First-principles data

[PBEsol] wurtzite AlN with Hf on 6.25% of the cation sites and compensating vacancies on 2.08% of the cation sites, (0001) film at -2% biaxial strain, one quasi-random Al44Hf3N48 cell, uniform polarization reversal through the layered hexagonal structure (remark: not checked against measurements): ferroelectric switching energy barrier = 461.2 meV per formula unit, ΔE between final and initial polarization states, E_final − E_initial, with dopants kept on their original sites = 3.1 meV per formula unit, Ps = ΔP/2 along the c axis = 137.2 μC/cm2
[PBEsol] wurtzite AlN alloyed with Zn and Hf at 8.33% and 8.33% of the cation sites, respectively, (0001) film at +1% biaxial strain, one quasi-random Al40Zn4Hf4N48 cell, lowest unconstrained path found for polarization reversal in 48 formula units (remark: not checked against measurements): ferroelectric switching energy barrier = 74.9 meV per formula unit
[HSE06 on r2SCAN+rVV10 geometries] polar orthorhombic ZrO₂ with Ti substituting for 12.5% of the cations, (001) film at 0% biaxial strain, one quasi-random Zr28Ti4O64 cell, uniform polarization reversal with oxygen crossing the cation planes, through Pbcm (remark: not checked against measurements): ferroelectric switching energy barrier = 142.5 meV per formula unit
[HSE06 on r2SCAN+rVV10 geometries] polar orthorhombic (Pca21) ZrO2 with Al on 6.25% of the cation sites and compensating vacancies on 1.56% of the O sites, with the dopants filling adjacent cation planes in turn, normal to the polar phase's b axis, stress-free, Zr30Al2O63 cell, uniform polarization reversal with oxygen crossing the cation planes, through Pbcm (remark: not checked against measurements): ferroelectric switching energy barrier = 174.1 meV per formula unit
[r2SCAN+rVV10] polar orthorhombic Hf₀.₅Zr₀.₅O₂ (space group 29) with cation-site Sr at 3.12% and compensating O vacancies on 1.56% of the O sublattice, (111) film at 0% biaxial strain, one quasi-random Zr16Hf15SrO63 cell, uniform polarization reversal with the polar and spacer layers swapping roles (remark: not checked against measurements): ferroelectric switching energy barrier = 58.6 meV per formula unit, ΔE between final and initial polarization states, E_final − E_initial, with dopants kept on their original sites = 20.9 meV per formula unit, Ps = ΔP/2 along the c axis = 49.2 μC/cm2, out-of-plane spontaneous polarisation = 28.7 μC/cm2
[r2SCAN] polar orthorhombic HfO₂ (space group 29) with cation-site Mg at 6.25% and compensating O vacancies on 3.12% of the O sublattice, (111) film at +2% biaxial strain, one quasi-random Hf30Mg2O62 cell, uniform polarization reversal with the polar and spacer layers swapping roles (remark: not checked against measurements; another path to the same state is lower): ferroelectric switching energy barrier = 62.7 meV per formula unit
[LDA] polar orthorhombic (Pca21) Hf0.5Zr0.5O2 with Al on 6.25% of the cation sites and compensating vacancies on 1.56% of the O sites, (001) film at +1% biaxial strain, one quasi-random Hf15Zr15Al2O63 cell, lowest unconstrained path found for polarization reversal in 32 formula units (remark: not checked against measurements; the path passes a structure below both polar states): ferroelectric switching energy barrier = 22.1 meV per formula unit
[r2SCAN+rVV10] polar orthorhombic (Pca21) Hf₀.₅Zr₀.₅O₂ with Al on 6.25% of the cation sites and Ta on 6.25% of the cation sites, (001) film at 0% biaxial strain, one quasi-random Hf14Zr14Al2Ta2O64 cell, uniform polarization reversal with oxygen crossing the cation planes, through Pbcm (remark: not checked against measurements): ferroelectric switching energy barrier = 149.5 meV per formula unit, ΔE between final and initial polarization states, E_final − E_initial, with dopants kept on their original sites = 3.5 meV per formula unit, Ps = ΔP/2 along the c axis = 74.2 μC/cm2
[r2SCAN+rVV10] polar orthorhombic (Pca21) ZrO₂ with Si on 3.12% of the cation sites and Ti on 3.12% of the cation sites, stress-free, one quasi-random Zr30SiTiO64 cell, lowest unconstrained path found for polarization reversal in 32 formula units (remark: not checked against measurements; the polar phase is strongly distorted): ferroelectric switching energy barrier = 0.2 meV per formula unit
[r2SCAN+rVV10] HfO₂ (orthorhombic, Pca21, polar) with 1.56% of the anions replaced by Se, stress-free, Hf32O63Se cell, uniform polarization reversal through the tetragonal structure (remark: not checked against measurements; the tetragonal structure is no minimum here, so the path may pass by others): ferroelectric switching energy barrier = 104.4 meV per formula unit, ΔE between final and initial polarization states, E_final − E_initial, with dopants kept on their original sites = 0.0 meV per formula unit, Ps = ΔP/2 along the c axis = 56.0 μC/cm2
[PBEsol] polar orthorhombic (Pca21) Hf₀.₅Zr₀.₅O₂ with Ba on 3.12% of the cation sites and W on 3.12% of the cation sites, stress-free, one quasi-random Hf15Zr15BaWO64 cell, lowest unconstrained path found for polarization reversal in 32 formula units (remark: not checked against measurements): ferroelectric switching energy barrier = 30.0 meV per formula unit
[HSE06 on r2SCAN+rVV10 geometries] polar orthorhombic (Pca21) HfO₂ with Al on 3.12% of the cation sites and V on 3.12% of the cation sites, stress-free, one quasi-random Hf30AlVO64 cell, lowest unconstrained path found for polarization reversal in 32 formula units (remark: not checked against measurements): ferroelectric switching energy barrier = 34.0 meV per formula unit